Computed values

Formula; Space group; Case; Method; Remark; Isotropic hyperfine constant a_iso of ¹³⁹La [MHz]; Anisotropic ¹³⁹La hyperfine coupling constant b (A∥ = a + 2b) [MHz]
A-La2O3; -; nitrogen on the oxygen site neighboring nitrogen on the oxygen site (N(O)–N(O)), charge +3, spin 1/2, on the O site with 4 La at a mean 2.39 Å and the O site with 4 La at a mean 2.39 Å, about Ci symmetry, nucleus: La with 6 O at 2.35 to 3.04 Å and 2 N at 2.58 to 2.61 Å, 2.58 Å from the atom with the most spin, mean of 2 alike; DD-PBE0 on HSE06 geometries; the isotropic part lacks core polarization; -42.0; 8.69
ferroelectric orthorhombic HfO2; -; lanthanum on the hafnium site (La(Hf)), charge +2, spin 3/2, about C1 symmetry, nucleus: La with 8 O at 2.28 to 2.95 Å, part of the defect, 4.67 Å from the atom with the most spin; PBEsol on HSE06 geometries; "a lower, rearranged state exists; the ground state is unsure; the defect's images may have set the spin's place; the electron may be partly the host's own; the isotropic part lacks core polarization"; 26.4; 14.8
baddeleyite (ZrO2); -; gallium on the zirconium site neighboring lanthanum on the zirconium site (Ga(Zr)–La(Zr)), charge -1, spin 1/2, about C1 symmetry, nucleus: La with 7 O at 2.24 to 2.52 Å, part of the defect, 4.44 Å from the atom with the most spin; DD-PBE0 on HSE06 geometries; "this charge is never the stable one; the isotropic part lacks core polarization"; 86.4; 21.4
alpha-Al2O3; R-3c; La on Al's site next to Zn on Al's site, charge 0, spin 1/2, about C1 symmetry, nucleus: La with 10 O at 2.14 to 3.00 Å, part of the defect, 4.12 Å from the atom with the most spin; DD-PBE0 on HSE06 geometries; the isotropic part lacks core polarization; 61.4; 37.3